Computed values

PET-MAD-S 1.6 (machine-learned potential) gives CsCdAs (space group P4/nmm, No. 129) a heat of formation of -0.56 eV atom⁻¹.